First-principles data

Calculations on a loss peak (mostly the O-H stretch of hydrogen-bonded OH bonded to three Al) in the infrared difference spectrum (after less before, reacting groups only, field normal to the surface, 20 cm-1 line width) of the step O-H* + HfCl4 → O-HfCl3* + HCl on amorphous Al2O3 with 7.2 OH per nm² (1.1 nm² cell) with r²SCAN+rVV10 (remark: not checked against measurements; one small patch, and a learned potential made the glass; other bonds also changed, which the equation doesn't show; the product may have lower forms) yield a decrease in IR intensity per cell (single-line equivalent, matched by peak height) of 4.1 km/mol.
Calculations on a loss peak (mostly the O-H stretch of hydrogen-bonded OH bonded to Si; the lower in wavenumber of 2 such) in the infrared difference spectrum (after less before, reacting groups only, field normal to the surface, 20 cm-1 line width) of the step Hf-O-H* + TiCl4 → Hf-O-TiCl3* + HCl (earlier: HfCl4 binds at O-H and loses Cl as HCl, then H2O replaces the grafted group's Cl with OH, releasing HCl (three times)) on hydroxylated (101) face of α-cristobalite SiO<sub>2</sub> with 4.9 OH nm⁻² present as single silanols (1.6 nm² cell) with r²SCAN+rVV10 (remark: not checked against measurements; the product may have lower forms) yield a decrease in IR intensity per cell (single-line equivalent, matched by peak height) of 71 km/mol.
With r²SCAN+rVV10, we obtain for a loss peak (mostly the C-H stretch of CH3 bonded to N; the 2nd highest in wavenumber of 3 such) in the infrared difference spectrum (after less before, reacting groups only, field normal to the surface, 20 cm-1 line width) of the step NMe2* → MeN=CH2* + H* (earlier: NMe2 is adsorbed alone) on pristine Ru(0001) slab (1.0 nm² cell) (remark: not checked against measurements; the product may have lower forms) a decrease in IR intensity per cell (single-line equivalent, matched by peak height) of 7.6 km/mol.